| Crystal | Space group | System | Method | r2SCAN superconducting transition temperature at a doping of 0.05 electrons per atom [K] | r2SCAN superconducting transition temperature from anisotropic theory with 0.05 added electrons per atom [K] | e-ph coupling parameter for 0.05 excess electrons per atom using the r²SCAN functional | α²F-weighted log-average phonon energy from r2SCAN with 0.05 excess electrons per atom [meV] |
|---|---|---|---|---|---|---|---|
| InSeCl | #59 | carriers: electrons, per-atom: 0.05 | DFT (r2SCAN) | 7.5 | 7.8 | 1.04 | 8.3 |